Calculations on the (100) surface of Ti2SiGe (C2/m) (8.9 Å film) with GGA-PBE yield a surface formation energy of 1.05 J m-2.

With GGA-PBEsol, we obtain for the (110) surface of MnPtSb (F-43m) (11.0 Å film) (remark: doubtful: it includes the strain energy of another functional's geometry) a surface formation energy of 1.36 J m-2.

Calculations on the (111) facet of diiridium phosphide (Ir2P) (Fm-3m) (film thickness 9.7 Å) with PET-OMat-S (machine-learned potential) yield a surface formation energy of 1.92 J m-2.

With DFT-LDA, we obtain for a (110)-oriented AuCu2Sn3 surface (C2/m) (film thickness 12.4 Å) (remark: doubtful: it includes the strain energy of another functional's geometry) a surface formation energy of 1.12 J m-2.

With PBE+D3(BJ), we obtain for a (0001)-oriented α-quartz germania surface (film thickness 5.7 Å) a surface formation energy of 1.73 J m-2.

With DFT-LDA, we obtain for a (11-20)-oriented AgAl surface (P-6m2) (film thickness 5.9 Å) (remark: doubtful: it includes the strain energy of another functional's geometry) a surface formation energy of 1.03 J m-2.

Calculations on a (010)-oriented ordered Zr0.5Ti0.5Si2 surface (Amm2) (film thickness 5.4 Å) with optB88-vdW (remark: doubtful: it includes the strain energy of another functional's geometry) yield a surface formation energy of 2.09 J m-2.

With r²SCAN+D3(BJ)-ATM, we obtain for a (11-20)-oriented CNTi2 surface (R-3m) (film thickness 6.0 Å) a surface formation energy of 3.68 J m-2.

Calculations on a (10-10)-oriented w-boron nitride surface (film thickness 8.8 Å) with PET-OMat-S (machine-learned potential) yield a surface formation energy of 2.05 J m-2.

With GGA-PBE, we obtain for a (10-10)-oriented ordered ZnS0.5Se0.5 surface (P63mc) (film thickness 6.8 Å) a surface formation energy of 0.38 J m-2.

With GGA-PBEsol, we obtain for a (010)-oriented Mo2NbTa2W surface (Cmm2) (film thickness 9.2 Å) a surface formation energy of 2.83 J m-2.

With rigid-ion Morse (force field), we obtain for a (001)-oriented θ-aluminum oxide surface (C2/m) (film thickness 22.0 Å) a surface formation energy of 2.47 J m-2. In experiments on Al2O3 (phase not stated), the mean surface energy is 0.905 J/m² (polycrystal).

With vdW-DF-cx, we obtain for the (110) surface of TiMoSi2 (P21/m) (9.2 Å film) (remark: doubtful: it includes the strain energy of another functional's geometry) a surface formation energy of 2.37 J m-2.

With GGA-PBE, we obtain for a (111)-oriented Ga3Li surface (Pm-3m) (film thickness 4.6 Å) a surface formation energy of 0.47 J m-2.

Calculations on the (001) surface of RuIn3 (P42/mnm) (10.8 Å film) with GGA-PBE (remark: doubtful: it includes the strain energy of another functional's geometry) yield a surface formation energy of 1.27 J m-2.

With GGA-PBE, we obtain for a (001)-oriented eta-AuSn4 surface (Ccce) (film thickness 13.3 Å) a surface formation energy of 0.44 J m-2.